Simulation summary

* monoclinic ordered Cd0.5Hg0.5S0.5Se0.5 (Pm, no. 6), Au_Cd (site 1 of 2), 1 out of 8: r²SCAN substitution energy E_sub 2.5 eV
* monoclinic K2BeO2 (P2_1/c, no. 14), Cl_O (next to 1 Be), 1 out of 16: PBEsol+D3 (remark: doubtful: it includes the strain energy of another functional's geometry) substitution energy E_sub 3.1 eV
* tetragonal Ta2Si (I4/mcm, no. 140), W_Si, 1 out of 8: r2SCAN+SOC (remark: doubtful: it includes the strain energy of another functional's geometry) substitution energy E_sub 3.4 eV
* orthorhombic Mg2La3Au3Sn (Amm2, no. 38), Ag_Mg, 1 out of 8: BEEF-vdW (remark: doubtful: it includes the strain energy of another functional's geometry) substitution energy E_sub 0.3 eV